First-principles data

Pb2MnMoO6 (I4/m, tetragonal); PET-OMat-S (machine-learned potential) (remark: doubtful: it relaxed to a cell whose proportions differ from the given one's by over 8%); lowest Γ-point phonon frequency excluding acoustic modes (imaginary reported as negative): -68.56 cm⁻¹